DFT results

According to transition-state theory on HSE06-D3(BJ)//r2SCAN+rVV10, the reaction O-H* + HfCp2Me2 → O-Hf(C5H5)2Me* + CH4 (HfCp2Me2 = bis(cyclopentadienyl)dimethylhafnium) at a full inhibitor layer of butanethiol (bound by BuSH + OH* → C4H9S* + H2O; 3.3 per nm²), less one molecule per cell, on amorphous HfO2 with 6.7 OH/nm² (1.19 nm² supercell, gas pressure 10 Pa) (remark: not checked against measurements; from a constrained structure, not a true saddle; one patch of a glass that a learned potential made; the top may be a constrained point on the way into the layer; with estimated vibrations) has a log10 of the net rate per site in s⁻¹, ignoring competing reactions (250 °C) of 1.6 and a log10 of the net rate per site in s⁻¹, ignoring competing reactions (350 °C) of 0.9.
At the r2SCAN+rVV10 level, the reaction O-H* + Ru(C6H6)(chd) → O-Ru(C6H6)(chd·H)* (Ru(C6H6)(chd) = (benzene)(1,3-cyclohexadiene)ruthenium) on amorphous Al2O3 with 7.2 OH/nm² (surface cell area 1.11 nm²) (remark: not checked against measurements; one patch of a glass that a learned potential made; other bonds change too; the slab has a lower form) shows a reaction energy (from the separated reactants to the adsorbed products, with the surface annealed) of -1.16 eV.
At the r2SCAN+rVV10 level, the reaction [C4H9S]* + ZnEt2 → Et* + [C4H9S]ZnEt (ZnEt2 = diethylzinc) at a full inhibitor layer of butanethiol (bound by BuSH → C4H9S* + ½ H2; 5.9 per nm²) on bare Mo(110) (1.54 nm² cell) (remark: not checked against measurements; from a constrained structure, not a true saddle; the products lie above the transition state; the top may be a constrained point on the way into the layer) shows a transition-state energy (relative to the separated reactants) of 1.86 eV.
At the transition-state theory on optB88-vdW//r2SCAN+rVV10 level, the reaction Hf(OiPr)4 → HfC12H28O4(H)* (in which the surface's Si-H bond parts, with what it took from the surface in brackets; Hf(OiPr)4 = tetraisopropoxohafnium) on H-passivated Si(100)-2×1 with each dimer atom bonded to one H (2.36 nm² supercell, gas pressure 10 Pa) (remark: r2SCAN+rVV10 missed its lab check on sticking probabilities; other bonds change too; the product can fall back, so it assumes a further step that takes 1 s; with estimated vibrations) shows a log10 of the net rate per site in s⁻¹, ignoring competing reactions (150 °C) of -8.6, a log10 of the net rate per site in s⁻¹, ignoring competing reactions (250 °C) of -10.2, a log10 of the net rate per site in s⁻¹, ignoring competing reactions (350 °C) of -11.3 and a log10 of the net rate per site in s⁻¹, ignoring competing reactions (450 °C) of -12.0.
According to r2SCAN+rVV10, tetrakis(dimethylamido)hafnium adsorbed on a full inhibitor layer of butanal (bound by butanal → C4H7O* + ½ H2; 6.1 per nm²), less one molecule per cell, on Co (0001), bare (surface cell area 1.47 nm²) (remark: not checked against measurements; the reference layer relaxed to a lower form) has a molecular adsorption energy (negative if bound) of -0.55 eV.
At the r2SCAN+rVV10 level, an inhibitor layer of (dimethylamino)dimethyl(3,3,3-trifluoropropyl)silane (bound by SiMe2(C2H4CF3)(NMe2) → SiC7H15NF3* + ½ H2) on bare TiN(100) (1.78 nm² cell, 0.6 molecules per nm²) (remark: this layer may not form) shows a fraction of the surface covered by the molecules' van der Waals spheres of 0.32, a diameter of the widest opening of 8.3 Å and a mean height of the molecules' top atoms above the surface of 5.5 Å.
According to transition-state theory on r2SCAN+rVV10, the reaction Hf(NMe2)4 → Hf(NMe2)3* + NMe2* (Hf(NMe2)4 = tetrakis(dimethylamido)hafnium) at a full inhibitor layer of butanoic acid (bound by nPrCOOH → C4H7O2* + ½ H2; 6.1 per nm²), less one molecule per cell, on Cu (111), bare (1.48 nm² supercell, gas pressure 10 Pa) (remark: not checked against measurements; a higher saddle may lie on the way; a surface atom is drawn up, over an unknown barrier; an unconfirmed saddle; the inhibitors move aside, over an unknown barrier; with estimated vibrations) has a log10 of the prefactor of the reaction from the adsorbed state in s⁻¹ (250 °C) of 9.9 and a log10 of the rate constant of the reaction from the adsorbed state in s⁻¹ (250 °C) of -21.0.
According to transition-state theory on HSE06-D3(BJ)//r2SCAN+rVV10, tricarbonyl(2,3-dimethylbutadiene)ruthenium adsorbed on β-Si3N4(0001) surface terminated with 6.0 Si-H and 6.0 NH groups per nm² (surface cell area 1.50 nm²) (remark: not checked against measurements) has a log10 of the rate constant of molecular desorption in s⁻¹ (150 °C) of 10.7, a log10 of the rate constant of molecular desorption in s⁻¹ (250 °C) of 12.1 and a log10 of the rate constant of molecular desorption in s⁻¹ (350 °C) of 13.1.